Simulation summary

CrSBr (chromium sulfide bromide), 2D sheet / DFT-HSE06 / electron affinity: 5.32 eV
ordered InSe0.75S0.25, 2D sheet / DFT-r2SCAN (remark: doubtful) / electron affinity: 4.33 eV